Calculated properties

[HSE06] GeHf2 (space group I4/mcm, #140): D(E) averaged from about 0.2 eV below to about 0.2 eV above EF = 0.343 states/eV per atom
[r²SCAN] Ba2Ir (space group P6_3mc, #186): D(E) averaged from about 0.2 eV below to about 0.2 eV above EF = 0.663 states/eV per atom, directionally averaged bare plasma frequency = 2.575 eV, bare in-plane plasma frequency ωp,ab = 2.465 eV, c-axis Drude plasma frequency = 2.782 eV, product of resistivity and electron mean free path, averaged over directions = 29.63 10⁻¹⁶ Ω m², ρ0λ within the basal plane = 33.05 10⁻¹⁶ Ω m²
[WC] Al3BaZn (space group I-4m2, #119): D(E) averaged from about 0.2 eV below to about 0.2 eV above EF = 0.358 states/eV per atom
[LAK] MoNb2Ta (space group Pmmm, #47), constrained to the Nb2WMo lattice: D(E) averaged from about 0.2 eV below to about 0.2 eV above EF = 1.087 states/eV per atom, avg. Fermi velocity vF = 5.654 10⁵ m/s